Calculated properties

Zn3InAlSe6 (R3); r2SCAN+rVV10; stiffness coefficient c11: 78.7 GPa; stiffness coefficient c12: 34.3 GPa; stiffness coefficient c13: 24.3 GPa; stiffness coefficient c33: 104 GPa; stiffness coefficient c44: 21.7 GPa; stiffness coefficient c14: 0.0 GPa